When the Mg-Ag compound MgAg2 (Cmcm) (at 8 GPa) is calculated with GGA-PBEsol, the density of states within about 0.2 eV of the Fermi energy is 0.304 states/eV per atom.

When cobalt boride (CoB) (Cmcm) (+1.2% uniaxial strain parallel to [100]) is calculated with PET-OMat-S (machine-learned potential), the strain energy is 0.818 meV atom⁻¹ and the longitudinal stress in uniaxial tension (+) or compression (−) is 2.827 GPa.

We ran GGA-PBE on zinc vanadium oxide (Zn2V2O7) (C2/m) (in the Zn2P2O7 lattice) and found that its nearest-neighbor distance averaged over all atoms is 1.740 Å and its average distance from the V site to its 4 nearest neighbors is 1.701 Å.

When sodium manganese iron fluoride (Na2MnFeF6) (C2/m) is calculated with GGA-PBEsol (remark: not the ground state; doubtful: the gap is so narrow that the bands may be crossed or inverted), the computed bandgap energy is 0.14 eV.

When Cs4Br3Cl (Im-3m) is calculated with HSE06@PBE, the computed bandgap energy is 5.88 eV.

When Li3NbS4 (P-43m) (+2.25% biaxial strain in the (001) plane) is calculated with GGA-PBE, the volume per atom is 29.6 Å³ per atom.

When Cs2Ag4Cl4IBr (Pm) is calculated with HSE06@PBE, the computed minimum direct energy gap is 3.379 eV.

When SiC (Amm2) ((001) biaxial strain, ε_∥ = +3%, ε_⊥ = 0) is calculated with GGA-PBE, the strain energy is 25.68 meV atom⁻¹ and the average in-plane stress (tensile positive) is 11.46 GPa.